Computed values

Crystal, Space group, Functional, Remark, Result
Cd4Te3Se, "Pmm2, orthorhombic", r2SCAN+rVV10, -, net spin moment 0.00 μB/atom
InxGa1−xAs (x = 0.8125)/InxAl1−xAs (x = 0.6875) interface on a (001) InP substrate, -, HSE06 + spin-orbit coupling, -, conduction band offset ΔEc (positive if lower in the first layer) 0.394 eV; valence band offset ΔEv (positive if lower in the second layer) 0.188 eV; calculated Eg(first layer) 0.421 eV; calculated Eg(second layer) 1.00 eV
Nb(110)/LaScO3(001), -, r2SCAN+rVV10, this method failed a lab check: a work of adhesion's change between two substrates, separation work 2.08 J/m²; Wad (capped at 2γ_metal) 2.08 J/m²; contact angle (CA) 99.2 °
CrB-type TaB(010) on top of cubic NbRuSb(110), -, r2SCAN+rVV10, -, minimum interfacial distance 2.53 Å; interface dipole barrier 0.449 eV
B35 CoSn(0001) on top of α-W(110), -, r2SCAN+rVV10, -, ideal work of separation (W_sep) 5.12 J/m²; minimum interfacial distance 2.33 Å; contact potential difference Φ(film) − Φ(substrate) -0.258 eV
Pt2Si on InGaP2(110), -, DFT (r2SCAN), -, areal energy density of the interface 0.688 J/m²
"P-4m2 CdZnTe2(112) [zincblende (110)] on Cc Cu2SiS3(010), fit 2", -, r2SCAN+rVV10, -, ideal work of separation (W_sep) 0.256 J/m²; minimum interfacial distance 2.40 Å; interface dipole barrier -0.350 eV
cubic NiAl(110) on top of rhombohedral SrSn2As2(0001), -, r2SCAN+rVV10, -, ideal work of separation (W_sep) 1.14 J/m²; minimum interfacial distance 2.54 Å; contact potential difference Φ(film) − Φ(substrate) 1.14 eV
cubic LaN(100) on top of cubic LaAlO3(100), -, r2SCAN+rVV10, -, ideal work of separation (W_sep) 3.21 J/m²; minimum interfacial distance 1.93 Å; interface dipole barrier -0.966 eV
face-centered cubic Pt(110) on top of monoclinic Y2S3(10-1), -, r2SCAN+rVV10, this method failed a lab check: work of separation, ideal work of separation (W_sep) 1.53 J/m²
tetragonal ZrH2(101)/defect chalcopyrite ZnAl2Te4(100), -, r2SCAN+rVV10 with HSE06 band edges, this method failed a lab check: a barrier's change between two metals on one substrate, n-type SBH 1.04 eV; p-type SBH 1.16 eV
MoTeSe on Mo0.75W0.25S2, -, HSE06 with r2SCAN's spin-orbit shift, -, calculated Eg(bottom layer) 2.06 eV; calculated Eg(top layer) 1.59 eV
"cubic AlP(110) on top of orthorhombic SnS(100), fit 2", -, r2SCAN+rVV10, -, ideal work of separation (W_sep) 0.356 J/m²; minimum interfacial distance 2.33 Å; interface dipole barrier 1.11 eV
rhombohedral La4Ti3O12(0001)/hexagonal WSe2(0001) interface, -, r2SCAN+rVV10 with HSE06 band edges, -, valence band offset ΔEv (positive if lower in the substrate) -1.56 eV; conduction band offset ΔEc (positive if lower in the substrate) 1.52 eV
Ibam SiS2(110) on Fm-3m SrO(100), -, r2SCAN+rVV10, -, ideal work of separation (W_sep) 0.232 J/m²; minimum interfacial distance 2.94 Å; interface dipole barrier 0.192 eV
hexagonal InN(11-20)/α-Ge3N4(10-10) interface, -, r2SCAN+rVV10 with HSE06 band edges, -, valence band offset ΔEv (positive if lower in the substrate) -0.159 eV; conduction band offset ΔEc (positive if lower in the substrate) -3.30 eV